First-principles data

crystal & space group & case & method & remark & DOS near E$_F$ (about ±0.2 eV) [states/eV per atom] \\
\hline
(11$\bar{2}$0) ordered ScSe$_{0.5}$S$_{0.5}$ surface & R3m, no. 160 & 7.3 Å thick film & HSE06 & - & 0.491 \\
IrPt intermetallic & I4$_1$/amd, no. 141 & (001) slab, 7.8 Å thick film & r2SCAN & doubtful & 1.211 \\